Crystal	Symmetry	System	Method	Remark	Result
tetragonal CaFe2PAs	I4mm, #107	(100) surface plane, 5.7 Å thick	DFT-PBE	doubtful	WF 3.69 eV
monoclinic Au2P3	C2/m, #12	substitutional selenium on the phosphorus site (Se_P) (3-fold site), on 1 of 18 sublattice sites	DFT-PBEsol	-	substitution energy 1.14 eV